Calculated properties

Crystal & Case & Theory & Remark & Result \\
\hline
clean, unfunctionalized surface of amorphous HfO$_2$ & reaction Ru(tmm)(CO)3 → Ru(tmm)(CO)2* + CO (Ru(tmm)(CO)3 = tricarbonyl(trimethylenemethane)ruthenium), supercell area 1.19 nm², p$_{gas}$ = 10 Pa & transition-state theory on r2SCAN+rVV10 & this method missed its lab check on sticking probabilities; one patch of a glass that a learned potential made; the adsorbed molecule has a nearly broken bond & Arrhenius activation energy of the reaction from the adsorbed state (250 °C) 1.40 eV; log10 of the prefactor of the reaction from the adsorbed state in s⁻¹ (250 °C) 13.7; log10 of the rate constant of the reaction from the adsorbed state in s⁻¹ (250 °C) 0.2 \\
amorphous SiO$_2$ film surface with an areal OH density of 4.1/nm² & reaction O-H* + Ir(acac)3 → O-Ir(acac)2* + Hacac (Ir(acac)3 = tris(acetylacetonato)iridium) at a full inhibitor layer of (dimethylamino)trimethylsilane (bound by SiMe3(NMe2) + H* → SiC3H9* + C2H7N; 2.8 per nm²), less one molecule per cell,, supercell area 1.45 nm², p$_{gas}$ = 10 Pa & transition-state theory on rev-vdW-DF2//r2SCAN+rVV10 & not checked against measurements; from a constrained structure, not a true saddle; one patch of a glass that a learned potential made; the slab has a lower form; the top may be a constrained point on the way into the layer; with estimated vibrations & Arrhenius activation energy of the reaction from the adsorbed state (250 °C) 1.65 eV; log10 of the rate constant of the reaction from the adsorbed state in s⁻¹ (250 °C) -5.4; log10 of the reverse rate constant in s⁻¹ (250 °C) 10.3; log10 of the reaction probability per collision (250 °C) -18.8 \\
TiN (100), bare & reaction MoCl5 → MoCl4* + Cl* at a full inhibitor layer of pentanenitrile (bound by BuCN → C5H8N* + ½ H2; 2.8 per nm²), less one molecule per cell,, supercell area 1.78 nm², p$_{gas}$ = 10 Pa & transition-state theory on rev-vdW-DF2//r2SCAN+rVV10 & not checked against measurements; an unconfirmed saddle; its electronic state is in doubt; with estimated vibrations & Arrhenius activation energy of the reaction from the adsorbed state (400 °C) 0.50 eV; log10 of the rate constant of the reaction from the adsorbed state in s⁻¹ (400 °C) 9.4; log10 of the reverse rate constant in s⁻¹ (400 °C) 8.2; log10 of the forward rate per site in s⁻¹, ignoring the reverse reaction (400 °C) 4.1 \\